Compound; Space group; System; Functional; Remark; Isotropic part of the zinc-67 hyperfine coupling [MHz]; Axial hyperfine parameter b(⁶⁷Zn) (where A∥ = a + 2b) [MHz]
wurtzite ZnO; P63mc; Tc on Zn's site, charge +1, spin 2, about Cs symmetry, nucleus: Zn with 4 O at 1.95 to 2.01 Å, 3.06 Å from the atom with the most spin; PBEsol on HSE06 geometries; the isotropic part lacks core polarization; 6.33; 0.12
wurtzite aluminum nitride; -; gallium–zinc defect pair (Ga_Al–Zn_Al), charge 0, spin 1/2, about Cs symmetry, nucleus: Zn with 4 N at 1.96 to 2.21 Å, part of the defect, 2.21 Å from the atom with the most spin; DFT-HSE06; the isotropic part lacks core polarization; -50.9; 8.97